Computed values

Ba2Sr4Y3W6N18 (space group I4/mmm) was studied in r2SCAN meta-GGA, where its volume equals 14.5 Å³/atom.